DFT results

CrO(OH) (P212121) / r²SCAN+U+rVV10 / formation enthalpy -1.9 eV atom⁻¹; vs experimental value: Cr2O3(H2O) (phase not stated): formation enthalpy = -360 kcal/mol (298 K)